RaNp2F11 (space group Ibam) was studied in r2SCAN+U, where its first-neighbor distance r(Np–F) equals 2.11 Å and its first-neighbor distance r(Ra–F) equals 2.75 Å.
KIn(CO3)2 (space group R-3) was studied in r²SCAN, where its first-neighbor distance r(C–O) equals 1.29 Å, its first-neighbor distance r(In–O) equals 2.16 Å and its first-neighbor distance r(K–O) equals 2.71 Å.